HSE06 + Boltzmann transport with a constant mean free path gives YCBr in C2/m, no. 12 (r2SCAN structure, axes b < a < c) (remark: the same calculation in r2SCAN missed its lab check; without dispersion, so weakly bound layers or chains may lie too far apart; so anisotropic that a polycrystal's value can lie far from the mean; numerically unsure, as it hardly conducts in one direction) an ordinary weak-field Hall coefficient at 295 K (negative if electron-like) (averaged over directions) of -5.89 ×10⁻¹⁰ m³/C.
r²SCAN + Boltzmann transport with a constant mean free path predicts that Hf2Ni2Sn in P4_2/mnm, no. 136 (r2SCAN structure) (remark: this method missed its lab check; the mean Hall coefficient's sign depends on the scattering that is assumed; the bands' parts of the mean Hall coefficient nearly cancel, so unequal scattering could change even its sign) has an ordinary weak-field Hall coefficient at 295 K (negative if electron-like) (field along a) of -6.41 ×10⁻¹⁰ m³/C, an ordinary weak-field Hall coefficient at 295 K (negative if electron-like) (field along c) of 10.7 ×10⁻¹⁰ m³/C and an ordinary weak-field Hall coefficient at 295 K (negative if electron-like) (averaged over directions) of -0.693 ×10⁻¹⁰ m³/C.
PBEsol + Boltzmann transport with a constant relaxation time gives YSn2 in Cmcm (r2SCAN structure, axes c < a < b) (remark: the same calculation in r2SCAN missed its lab check on Hall coefficients for a constant mean free path; the mean Hall coefficient's sign depends on the scattering that is assumed) an ordinary weak-field Hall coefficient at 295 K (negative if electron-like) (field along a) of -0.936 ×10⁻¹⁰ m³/C, an ordinary weak-field Hall coefficient at 295 K (negative if electron-like) (field along b) of -1.14 ×10⁻¹⁰ m³/C, an ordinary weak-field Hall coefficient at 295 K (negative if electron-like) (field along c) of -1.32 ×10⁻¹⁰ m³/C and an ordinary weak-field Hall coefficient at 295 K (negative if electron-like) (averaged over directions) of -1.13 ×10⁻¹⁰ m³/C.
HSE06 + Boltzmann transport with a constant relaxation time gives KRh2P2 in I4/mmm, no. 139 (r2SCAN structure) (remark: the same calculation in r2SCAN missed its lab check on Hall coefficients for a constant mean free path; a component's sign depends on the scattering that is assumed; so anisotropic that a polycrystal's value can lie far from the mean) an ordinary weak-field Hall coefficient at 295 K (negative if electron-like) (field along a) of 1.47 ×10⁻¹⁰ m³/C, an ordinary weak-field Hall coefficient at 295 K (negative if electron-like) (field along c) of -5.77 ×10⁻¹⁰ m³/C and an ordinary weak-field Hall coefficient at 295 K (negative if electron-like) (averaged over directions) of -0.946 ×10⁻¹⁰ m³/C.